Calculated properties

At the r2SCAN+rVV10 level, the 121Sb Mössbauer spectrum of Sb2I2F11 (space group #5) shows an antimony isomer shift referenced to InSb of 9.55 mm/s, a Mössbauer quadrupole coupling of antimony of -8.07 mm/s, an electric field gradient (EFG) V_zz at antimony nuclei of 18.4 ×10²¹ V/m² and a quadrupole asymmetry parameter for antimony of 0.05.

According to r²SCAN, the 121Sb Mössbauer spectrum of Tb3SbO7 (space group #63) has an antimony isomer shift referenced to InSb of 8.13 mm/s, a Mössbauer quadrupole coupling of antimony of -6.05 mm/s, an electric field gradient (EFG) V_zz at antimony nuclei of 13.8 ×10²¹ V/m² and a quadrupole asymmetry parameter for antimony of 0.32.

At the r²SCAN level, the 121Sb Mössbauer spectrum of GaSbO4 (gallium antimonate) (space group #14) shows an antimony isomer shift referenced to InSb of 8.32 mm/s, a Mössbauer quadrupole coupling of antimony of 5.43 mm/s, an electric field gradient (EFG) V_zz at antimony nuclei of -12.4 ×10²¹ V/m² and a quadrupole asymmetry parameter for antimony of 0.15.

At the r²SCAN level, the 121Sb Mössbauer spectrum of Sc6Sb2TeSe3 (space group #12) shows an antimony isomer shift referenced to InSb of 1.53 mm/s, a Mössbauer quadrupole coupling of antimony of 0.23 mm/s, an electric field gradient (EFG) V_zz at antimony nuclei of -0.52 ×10²¹ V/m² and a quadrupole asymmetry parameter for antimony of 0.07.

At the r²SCAN level, the 121Sb Mössbauer spectrum of Fr2SbF8 (space group C2/m) shows an antimony isomer shift referenced to InSb of 9.98 mm/s, a Mössbauer quadrupole coupling of antimony of 1.38 mm/s, an electric field gradient (EFG) V_zz at antimony nuclei of -3.14 ×10²¹ V/m² and a quadrupole asymmetry parameter for antimony of 0.26.

According to r²SCAN, the 121Sb Mössbauer spectrum of Ti8Sn2Sb (space group #12) has an antimony isomer shift referenced to InSb of 2.10 mm/s, a Mössbauer quadrupole coupling of antimony of -2.94 mm/s, an electric field gradient (EFG) V_zz at antimony nuclei of 6.71 ×10²¹ V/m² and a quadrupole asymmetry parameter for antimony of 0.76.

According to r2SCAN+rVV10, the 121Sb Mössbauer spectrum of Sc5SbTe4 (space group #71) has an antimony isomer shift referenced to InSb of 1.66 mm/s, a Mössbauer quadrupole coupling of antimony of -1.13 mm/s, an electric field gradient (EFG) V_zz at antimony nuclei of 2.57 ×10²¹ V/m² and a quadrupole asymmetry parameter for antimony of 0.33.

According to r2SCAN+rVV10, the 121Sb Mössbauer spectrum of La6Ge2SbSe3 (space group C2/m) has an antimony isomer shift referenced to InSb of 1.12 mm/s, a Mössbauer quadrupole coupling of antimony of -1.04 mm/s, an electric field gradient (EFG) V_zz at antimony nuclei of 2.37 ×10²¹ V/m² and a quadrupole asymmetry parameter for antimony of 0.62.

At the r²SCAN level, the 121Sb Mössbauer spectrum of Mn2Pd4GaSb (space group R-3m) shows an antimony isomer shift referenced to InSb of 1.76 mm/s, a Mössbauer quadrupole coupling of antimony of -1.04 mm/s, an electric field gradient (EFG) V_zz at antimony nuclei of 2.38 ×10²¹ V/m² and a quadrupole asymmetry parameter for antimony of 0.00.

According to r²SCAN, the 121Sb Mössbauer spectrum of half-Heusler ScPtSb has an antimony isomer shift referenced to InSb of 2.01 mm/s and a Mössbauer quadrupole coupling of antimony of 0.00 mm/s.

At the r2SCAN+rVV10 level, the 121Sb Mössbauer spectrum of La5Sn2Sb2 (space group Cmce) shows an antimony isomer shift referenced to InSb of 1.17 mm/s, a Mössbauer quadrupole coupling of antimony of 2.07 mm/s, an electric field gradient (EFG) V_zz at antimony nuclei of 4.71 ×10²¹ V/m² and a quadrupole asymmetry parameter for antimony of 0.97.

According to r²SCAN, the 121Sb Mössbauer spectrum of BaSbF7 (space group #2) has an antimony isomer shift referenced to InSb of 10.05 mm/s, a Mössbauer quadrupole coupling of antimony of 0.50 mm/s, an electric field gradient (EFG) V_zz at antimony nuclei of -1.13 ×10²¹ V/m² and a quadrupole asymmetry parameter for antimony of 0.62.

According to r²SCAN, the 121Sb Mössbauer spectrum of Hf6CuSb2 (space group #189) has an antimony isomer shift referenced to InSb of 2.41 mm/s, a Mössbauer quadrupole coupling of antimony of -0.38 mm/s, an electric field gradient (EFG) V_zz at antimony nuclei of 0.87 ×10²¹ V/m² and a quadrupole asymmetry parameter for antimony of 0.00.

According to r2SCAN+rVV10, the 121Sb Mössbauer spectrum of Rb8Sb2Se (space group #71) has an antimony isomer shift referenced to InSb of 1.02 mm/s, a Mössbauer quadrupole coupling of antimony of 2.51 mm/s, an electric field gradient (EFG) V_zz at antimony nuclei of -5.72 ×10²¹ V/m² and a quadrupole asymmetry parameter for antimony of 0.39.

According to r2SCAN+rVV10, the 121Sb Mössbauer spectrum of SrAg2Sb2 (space group #139) has an antimony isomer shift referenced to InSb of -0.06 mm/s, a Mössbauer quadrupole coupling of antimony of -12.04 mm/s, an electric field gradient (EFG) V_zz at antimony nuclei of 27.5 ×10²¹ V/m² and a quadrupole asymmetry parameter for antimony of 0.00.

At the r²SCAN level, the 121Sb Mössbauer spectrum of Pd13Sb2 (space group P-1) shows an antimony isomer shift referenced to InSb of 1.81 mm/s, a Mössbauer quadrupole coupling of antimony of -1.15 mm/s, an electric field gradient (EFG) V_zz at antimony nuclei of 2.63 ×10²¹ V/m² and a quadrupole asymmetry parameter for antimony of 0.12.